Task: estimate the hybrid DFT (HSE06) result for PdNiAgIn2 (P3m1).
Answer: calculated band-gap energy 0.00 eV